crystal  symmetry  method  remark  ΔE_f [eV per atom]  observed
Pb₂HfTiO₆  Fm3̄m  r²SCAN  -  -2.70  -
Sc₂Se₂Te  R3m  PBE+D3(BJ)  -  -1.50  -
HfZrTiN₃  P3m1  PBEsol  doubtful: it includes the strain energy of another functional's geometry  -1.93  -
Sr₄ZrO₆  R3̄c  SevenNet-l3i5 (machine-learned potential)  -  -2.90  -
Ca₄Cr₆O₁₃  I4̄3m  PBE+U  -  -2.33  -
Na₄Ni₃ZnF₁₂  Im3̄m  PBE+U  -  -2.60  -
FeSi-type RuSi  P213  LDA  doubtful: it includes the strain energy of another functional's geometry  -0.68  RuSi (phase not stated): formation enthalpy = -84.098 kJ/mol
MoReS₄  P6̄m2  PBE+D3(BJ)  -  -0.69  -
Ta₃HfC₂  P6₃/mmc  revTPSS  doubtful: it includes the strain energy of another functional's geometry  -0.54  -
zinc-blende BeS  F-43m  r²SCAN  -  -1.23  formation enthalpy = -56 kcal/mol (zincblende, 298.15 K, solution calorimetry)
BaBi2HfO6  R32  MACE-MPA-0 (machine-learned potential)  -  -2.09  -
NiCoPtAl₃  P4mm  PBEsol  -  -0.74  -
K2SiO3  C2/c  MACE-MPA-0 (machine-learned potential)  -  -2.23  K2SiO3 (phase not stated): formation enthalpy = -2.644 eV/atom (298 K)
SnWS₄  P2/m  r2SCAN+rVV10  doubtful: it includes the strain energy of another functional's geometry  -0.54  -
Ti₂WMoTe₈  P6̄m2  rev-vdW-DF2  -  -0.35  -
PbCdSSe  P6₃mc  rev-vdW-DF2  -  -0.51  -
BiAlO₃  P4mm  PBEsol  -  -2.20  -
Ga₂AsSb  P3m1  PBEsol  -  -0.17  -
Gd3Pd2Si3  Cmcm  PBE+U  -  -0.90  -
CuGaTe₂ (copper gallium ditelluride)  R3̄m  PET-MAD-S 1.6 (machine-learned potential)  -  -0.11  CuGaTe2 (I-42d): formation enthalpy = -168.2 kJ/mol, or -0.4358 eV/atom
Ti2AlRuO6  R3  PBEsol  doubtful: it includes the strain energy of another functional's geometry  -2.47  -
In5GaN3As3  Cm  PET-MAD-S 1.6 (machine-learned potential)  -  -0.13  -
Sc5Y2N7  R-3m  PBE  -  -1.82  -
Si₃GeSn₂  Imm2  LAK  doubtful: it includes the strain energy of another functional's geometry  0.18  -
TaRe2  I4/mmm  rSCAN  doubtful: it includes the strain energy of another functional's geometry  -0.15  -
Mg₈Cr₂Ir₁₅  C2/m  PBE  -  -0.22  -
HgCl  Pm-3m  PBEsol+D3(BJ)  -  -0.23  Hg2Cl2 (I4/mmm): formation enthalpy = -265.22 kJ/mol (298 K)
MgCNi₃  Pm3̄m  PBEsol  doubtful: it includes the strain energy of another functional's geometry  -0.15  -
half-Heusler TaFeSb  F4̄3m  PBE  -  -0.27  -
In₅GaAs₆  Cm  PBE+D3  doubtful: it includes the strain energy of another functional's geometry  -0.25  -
LuYNi₄Si₄  C2/m  SevenNet-l3i5 (machine-learned potential)  -  -0.86  -
Ba₂FeMoSe₆  I4/m  PET-OMat-S (machine-learned potential)  -  -0.86  -